First-principles data

compound	symmetry	method	atomic volume [A^3/atom]
HfTiO4	P-4m2	PBE	10.8